Computed values

H diffusion along the coincidence interface of Rh(111) with N-terminated WC-type TaN(0001) (matched at 16:13 surface cells, rotated by 13.9°, TaN strained by 1.5% and 1.5%) was studied in RPBE (remark: the same calculation in r2SCAN missed its lab check; an idealized interface), where its substitutional H energy relative to the most stable H site there equals 0.00 eV and its relative energy of interstitial H, referenced to the most stable H state there equals 0.20 eV.
Within DFT (r2SCAN), H grain-boundary diffusion in fcc Al along the Σ5 (310)[001] symmetric tilt boundary (remark: this method missed its lab check) is found to have a substitutional H energy relative to the most stable H site there of 0.44 eV and a relative energy of interstitial H, referenced to the most stable H state there of 0.00 eV.
in-plane H diffusion in the Σ5 (310)/[001] symmetric tilt GB of BCC W was studied in DFT (r2SCAN) (remark: this method missed its lab check), where its substitutional H energy relative to the most stable H site there equals 2.20 eV and its relative energy of interstitial H, referenced to the most stable H state there equals 0.00 eV.